Ti2Sc2O7 [Fd-3m] / HSE06 / calculated least direct gap 4.00 eV